A freestanding 1.13 nm thick membrane with (112) surface orientation, made of tetragonal niobium monoarsenide (NbAs) in I4₁md (10 atomic layers, unlike faces with the top one Nb-terminated, with 3.2 Cl atoms/nm² adsorbed in an ordered layer on the top face, 300 K, current along [1-10]) was studied in DFT-r2SCAN (remark: not checked against measurements; magnetic here, unlike the bulk, perhaps spuriously; functionals differ widely on its moments; very sensitive to the Fermi level), where its ballistic-limit G/W equals 0.790 G₀/nm, its ballistic conductance per unit cross-sectional area equals 0.0541 ×10¹⁵ S/m², its ballistic conductance per unit area relative to bulk equals 0.962, its conductivity relative to bulk at the same constant relaxation time equals 0.414, its percentage of ballistic conductance carried by majority-spin electrons equals 90 % and its ballistic conductance normalized to the clean-film value in the same crystallographic direction equals 1.11.